Simulation summary

## InAlP2 (P-4m2) with Si on 6.25% of the Al sites (6.8×10²⁰ cm⁻³), ordered alloy, periodic array of neutral dopants, at the undoped r2SCAN lattice, no spin-orbit coupling
LAK on r2SCAN geometries results
remark: not checked against measurements
separation above the conduction band edge of the valley at 0.21 of the way from Γ to Z, undoped host: 0.137 eV
change upon doping in the energy offset from the CBM of the conduction valley at fractional position 0.21 on the path from Γ to Z: -0.054 eV
EC,R − E_CBM (undoped host): 0.323 eV
Δ(ER − E_CBM) of the conduction valley at R on doping: -0.019 eV